DFT results

At the HSE06 level, the complex formed by a vacancy on the O sublattice and a Nb-on-Hf substitution in monoclinic HfO$_2$ (charge -2, spin 1/2, on the O site with 4 Hf at a mean 2.20 Å, about C1 symmetry, nucleus: Hf with 6 O at 2.10 to 2.22 Å, 3.09 Å from the atom with the most spin) (remark: hardly checked against measurements for such a metal; the isotropic part lacks core polarization) shows a ¹⁷⁷Hf principal hyperfine coupling constant (smallest in magnitude) of 15.1 MHz, a ¹⁷⁷Hf HFC principal value A$_{ii}$ (second largest in magnitude) of 20.2 MHz and a ¹⁷⁷Hf HFC principal value A$_{ii}$ (greatest in magnitude) of 24.4 MHz.